First-principles data

At the DFT (r2SCAN) level, the (110) surface of ScNi4Sn in F-43m (no spin) shows a work function φ of 4.19 eV.
According to DFT (r2SCAN), the (0001) face of Ni₈ZrYB₂ in P6/mmm, #191 (no spin) has an E_surf of 2.08 J/m².
At the the study of adsorption in BEEF-vdW (on RPBE's structures) level, the (101̄1) face of Rh₆CaSi₃As in P6̄m2, #187 shows a BEEF-vdW ensemble standard deviation of the CO adsorption energy of 0.21 eV.
At the r2SCAN+U level, Co2As2O7 in P21/c shows a net magnetization of 0.00 Bohr magnetons per atom.
At the hybrid DFT (HSE06) level, Li2O in Fm-3m shows a net magnetization of 0.00 Bohr magnetons per atom.
At the hybrid DFT (HSE06) level, Cd₃CaO₄ in Cmmm, #65 shows a calculated energy gap of 1.63 eV.
According to hybrid DFT (HSE06), FeNi₃₆Zn₃O₄₀ in P1̄, #2 (remark: the magnetic order is undecided) has a net magnetization of 0.05 Bohr magnetons per atom.
According to hybrid DFT (HSE06), Al₃CoO₆ in R3, #146 has a net magnetization of 0.00 Bohr magnetons per atom.